Within r2SCAN, Ni substituting for Si at the metastable form of the coincidence interface of Si-terminated NiSi2(111) with O-terminated α-quartz SiO2(0001) (1 antisite/0.88 nm², 7:4 surface-cell match, twist angle 19.1°, strain in SiO2 of 2.4% and 2.4%) (remark: not checked against measurements; an idealized interface, with no sites tried inside the SiO2; the partner has distorted; the clean interface may be only metastable; the fracture surfaces are metastable; the conductor would break within itself first; the bare oxygen-rich face may have a lower form) is found to have a free-surface segregation energy from a substitutional site in bulk NiSi2 (negative if bound) (antisite atom on the NiSi2 fracture surface) of -0.40 eV. Within r2SCAN, S substituting for Ni at the coincidence interface of Si-terminated NiSi2(111) with Ti-terminated TiN(111) (one solute atom per 0.88 nm², matched at 7:12 surface cells, rotated by 10.9°, TiN strained by -2.8% and -2.8%) (remark: not checked against measurements; an idealized interface, with no sites tried inside the TiN; the conductor would break within itself first) is found to have a free-surface segregation energy from a substitutional site in bulk NiSi2 (negative if bound) (solute on the TiN fracture surface) of -5.78 eV.